First-principles data

InGaZnO₄ (amorphous), O atom (bonded to 1 In, 1 Ga and 2 Zn; 3.47 Å from the defect) at an O vacancy (charge 0; the missing O was bonded to 2 In, 1 Ga and 1 Zn; nearest metals In at 2.1 Å, Zn at 2.2 Å, In at 2.3 Å, Ga at 2.4 Å and Zn at 3.3 Å) | r²SCAN (remark: not checked against measurements; a learned potential made the glass; with the core hole its sign may differ) | O 1s binding energy shift without final-state effects, relative to the O average in the defect-free film 0.32 eV | initial-state oxygen 1s core-electron binding energy minus that of the same atom without the defect -0.33 eV